The band of the antisymmetric Si-C stretch of CH3 bonded to Si (mixed with the rock of CH3 bonded to Si; skeletal bend at Si bonded to two C and two O; one mode per cell) at the reacting site after the step O-H* + SiMe3(OMe) → O-SiMe2(OMe)* + CH4 on low-cristobalite SiO₂(101) (single-silanol coverage: 4.9 nm⁻²) (cell area 1.6 nm²) was studied in rev-vdW-DF2 (remark: such values missed their lab check in r2SCAN+rVV10; the product may have lower forms), where its vibrational frequency in the harmonic approximation equals 796 1/cm.